First-principles data

| compound | symmetry | functional | magnetic moment per atom [Bohr magnetons per atom] |
|---|---|---|---|
| ScVI6 | P-31m | DFT-HSE06 | 0.25 |